Simulation summary

crystal  space group  case  functional  result
PdPt2I6  P-1  -  HSE06 hybrid DFT  computed electronic band gap 1.48 eV
monoclinic AgAuS  No. 12  -  HSE06 hybrid DFT  computed electronic band gap 1.67 eV
Lu2O2(SO3)  Cc  -  r2SCAN meta-GGA  volume 12.1 Å3/atom
α-beryllium chloride  -  -  HSE06 hybrid DFT  computed electronic band gap 7.85 eV
VOBr2  Imm2  -  DFT (PBE)  density 3.71 g/cm^3; energy above the convex hull of competing phases -23 meV atom⁻¹; cohesive energy per atom 4.23 eV/atom
orthorhombic Na2TiCl4  No. 55  -  r2SCAN+U+rVV10  highest magnetic moment on any atom 1.56 μ_B; μ0M 0.00 T; energy change from FM to the most stable non-FM ordering -10 meV per magnetic atom
monoclinic NbB3  No. 12  -  the RPA on formation and cohesion (on PBEsol's orbitals)  RPA-calculated E_form -0.50 eV/atom
tetragonal CsAlGeSi4  No. 119  -  r2SCAN meta-GGA  G-modulus 37 GPa; elastic modulus 92 GPa
orthorhombic potassium thioantimonate  -  -  G0W0@r2SCAN, before the exciton  computed G₀W₀ quasiparticle gap (excitonic effects neglected) 4.34 eV
monoclinic Li2ZnO2  No. 8  -  HSE06 hybrid DFT  volume 9.9 Å3/atom
CuAl2-type Ta2Ni  No. 140  -  r2SCAN meta-GGA  density 15.06 g/cm^3; energy above the convex hull of competing phases -60 meV atom⁻¹; cohesive energy per atom 7.11 eV/atom; N(EF) 0.85 per eV per atom
YbScAs  P-62m  no spin  r2SCAN meta-GGA  density 7.36 g/cm^3; cohesive energy per atom 4.02 eV/atom; N(EF) 1.122 per eV per atom
monoclinic boron trioxide (B2O3)  No. 5  -  r2SCAN+rVV10  computed minimum vertical gap between the valence and conduction bands 6.55 eV
orthorhombic Li3SCl  No. 26  -  r2SCAN meta-GGA  volume 17.3 Å3/atom
SrNbO3  Pnma  -  r2SCAN meta-GGA  density 5.80 g/cm^3; energy above the convex hull of competing phases -1 meV atom⁻¹; cohesive energy per atom 6.45 eV/atom; N(EF) 0.26 per eV per atom
hexagonal NaBaSb  No. 194  -  r2SCAN+rVV10  total magnetic moment per atom 0.00 μB per atom
Sc2(SO3)(SO4)2  P-1  -  G0W0@r2SCAN, before the exciton  computed G₀W₀ quasiparticle gap (excitonic effects neglected) 7.41 eV
rhombohedral Ga3SiCl6  No. 146  -  r2SCAN+D4  density 2.61 g/cm^3
tetragonal MgZr2Ru  No. 123  -  DFT (PBEsol)  volume 19.1 Å3/atom
LaRhSb  Pnma  -  DFT (PBE)  total magnetic moment per atom 0.00 μB per atom
trigonal ordered Hf0.5Ti0.5Se2  No. 164  -  r2SCAN+rVV10  formation energy per atom -1.41 eV/atom
VSe2  P-3m1  -  DFT (PBE)  highest magnetic moment on any atom 0.61 μ_B; μ0M 0.00 T; unsigned degree of spin polarisation at EF 0.0 %; energy change from FM to the most stable non-FM ordering -0.4 meV per magnetic atom
cubic LaPdSb  No. 216  -  r2SCAN+rVV10  total magnetic moment per atom 0.00 μB per atom
cubic Ba3GeO  No. 221  -  r2SCAN+rVV10  total magnetic moment per atom 0.00 μB per atom